Calculated properties

When orthorhombic ScCu2Ag3 [#44] is calculated with DFT-r2SCAN (remark: doubtful: the cell and its end members may not have kept one structure), the enthalpy of mixing ΔH_mix from the F-43m end members ScCu5 and ScAg5 is 5.211 meV/atom.